Computed values

Crystal  Space group  Theory  Remark  Magnetization M [μ_B/atom]
Y2Cu2Cd  Cmmm  DFT-r2SCAN  -  0.00
KSr2TaO5  Immm, no. 71  DFT-r2SCAN  -  0.00
Th2Rh2Cd  P4/mbm, no. 127  rev-vdW-DF2  -  0.00
AlSiS  R-3m, no. 166  DFT-HSE06  -  0.00
ScRu4Ga3  Pmmm, no. 47  DFT-r2SCAN  the magnetic order is undecided  0.14
AuAl  P21/m  DFT-PBEsol  -  0.00
9R-BaGeO3  -  DFT-HSE06  -  0.00
Cu2ZnSiSe2S2  P1, no. 1  DFT-r2SCAN  -  0.00
NdAgOS  P4/nmm, no. 129  DFT-HSE06  4f moments left out  0.00
NdMg3  Fm-3m, no. 225  r2SCAN+rVV10  4f moments left out  0.00
Ti2AlGe3  Amm2, no. 38  DFT-r2SCAN  -  0.00
SrNb2Sb2O9  I4/mmm  DFT-HSE06  -  0.00
Cu2MgSiS4  I-42m, no. 121  DFT-r2SCAN  -  0.00
Sc3AlSi2  Immm, no. 71  DFT-r2SCAN  -  0.00
In3O3(BO3)  Cm, no. 8  DFT-r2SCAN  -  0.00
Al7BN8  Cm  DFT-r2SCAN  -  0.00
Ca5(PO4)3  P63/m, no. 176  DFT-r2SCAN  -  0.00
Ge8Se7S  P-1, no. 2  r2SCAN+rVV10  -  0.00
Y6Se2S3  R-3m, no. 166  r2SCAN+rVV10  the magnetic order is undecided  0.10
KTlO2  R-3m, no. 166  r2SCAN+rVV10  -  0.00
HgCdTeS  R3m, no. 160  HSE06+D3  -  0.00
Sr3CdO4  Pm-3m, no. 221  r2SCANh  -  0.00
SrCd  Pm-3m, no. 221  DFT-r2SCAN  -  0.00
Sc6HO  P-31c, no. 163  revTPSS  -  0.00
As  Im-3m  DFT-r2SCAN  -  0.00
orthorhombic SrBi2Ta2O9  Cmc21, no. 36  r2SCAN+rVV10  -  0.00
Lu3PtAl3Ge2  P-62m, no. 189  DFT-r2SCAN  -  0.00
Mo3Mn3B8  Pmm2, no. 25  DFT-r2SCAN  the magnetic order is undecided  0.00
PdTeI2  P21/m, no. 11  r2SCAN+rVV10  -  0.00
Sn2O3  P21/c, no. 14  DFT-r2SCAN  -  0.00
MgCd3Se4  I-42m, no. 121  DFT-HSE06  -  0.00
Hf3B3C  Cmcm  DFT-PBEsol  -  0.00